1. Pt6In2H (No. 225): r2SCAN N(EF) including spin-orbit coupling 0.40 per eV per atom
2. Ag2HgSnSe3S (No. 8): r2SCAN+rVV10 bulk modulus K 41 GPa
3. TiNi2Si2 (No. 139): r2SCAN m(Ti) 0.11 μB, m(Ni) 0.12 μB
4. Sr2NiIrO6 (P1): r2SCAN+U energy separation to the next valence band of the same spin 0.01 eV